Calculated properties

Fe at the Σ3 (111)[1-10] symmetric tilt grain boundary in bcc Mo (one solute atom per 0.69 nm²) was studied in DFT (r2SCAN) (remark: this method missed its lab check), where its segregation energy from a substitutional site in bulk Mo (negative if bound) (most stable site) equals -0.83 eV.